Simulation summary

TASK predicts that the O interstitial near the SiO2/4H-SiC(11-20) interface (0.8 Å into the amorphous SiO2 from interface 1, bonded to 2 Si at charge 0, bonded to 2 Si at charge -2) (remark: one site in one model; shallow levels aren't counted; includes a wider rearrangement of the stack; its rebonding leaves an atom further out short of a bond; the defect moves or rebonds away from this site; its depth differs with its charge) has a favored charge state with the Fermi energy at the 4H-SiC VBM of 0.00 e and a stable charge state at the CBM of 4H-SiC of -2 e.